Calculated properties

Compound, Symmetry, Functional, Computed bandgap [eV]
RhO2, R-3m, vdW-DF2, 0.00